Computed values

PET-MAD-S 1.6 (machine-learned potential) predicts that Ti2CuAl5 in Cmmm has a polycrystalline shear modulus in the Voigt-Reuss-Hill approximation of 70.44 GPa, an aggregate Young's modulus Y (VRH) of 171.9 GPa, a Poisson's ratio from the Hill-averaged bulk and shear moduli of 0.220, an aggregate compressional wave velocity V$_P$ of 6.900 km s⁻¹, an isotropic aggregate V$_S$ of 4.134 km s⁻¹ and a θ$_D$ from the mean sound velocity of 554.4 K. MACE-MPA-0 (machine-learned potential) predicts that Ca$_2$O$_7$SrTi$_2$ in #139 has a single-crystal elastic constant C44 of 87.21 GPa, a Poisson's ratio from the Hill-averaged bulk and shear moduli of 0.256, an aggregate compressional wave velocity V$_P$ of 8.135 km s⁻¹, an isotropic aggregate V$_S$ of 4.657 km s⁻¹ and a θ$_D$ from the mean sound velocity of 662.7 K. PET-OMAD-S (machine-learned potential) predicts that RhTa in #123 has a bulk modulus of 235 GPa. PET-OMat-S (machine-learned potential) gives Mg$_4$Se$_2$SnTe$_3$ in #160 (+2% biaxial strain in the (0001) plane) a strain energy per atom of 5.559 meV per atom and a direction-averaged in-plane stress σ$_{ip}$ (positive for tension) of 1.699 GPa.